DFT results

- Cd10SeSTe8 [Cm]: DFT (PBE) volumetric mass density 5.431 g/cc, mean NN distance 2.784 angstrom, lattice parameter a 37.65 angstrom, unit cell dimension b 4.609 angstrom, c 7.970 angstrom, β angle of the conventional unit cell 94.12 °